Simulation summary

Formula	Symmetry	Functional	Unit-cell parameter a [Å]	c-axis length [Å]
SnGe3S2Se2	R3m, rhombohedral	PBEsol	3.905	39.38